According to r²SCAN+rVV10, the reaction Si-O + HF → Si-F + H-O of one molecule with one Si-O bond in La₂Si₂O₇ in non-crystalline form (at one 1.61 Å bond picked as typical, with the attacked Si bonded to 4 O, and the leaving O to 1 Si and 3 La at angles of 94°, 96° and 145° to the bond, with the molecule beside it, before it reacts) (remark: a learned potential made the glass; other bonds change too) has a Bader charge on Si at the site of attack of 3.21 e, a Bader charge of the leaving oxygen of -1.55 e, a Bader charge on the F atom of the molecule of -0.81 e and a partial charge (Bader) on the transferred H of 0.70 e.